{"formula": "Ir4Nb", "sg": "I4/m, No. 87", "xc": "HSE06", "second-order elastic constant C33 [GPa]": 537.7, "second-order elastic constant C44 [GPa]": 250.9, "ν_VRH": 0.260, "longitudinal wave speed cL in a polycrystal [km/s]": 5.596, "S-wave velocity of the polycrystalline material [km/s]": 3.189, "Debye temperature from elastic constants [K]": 431.7}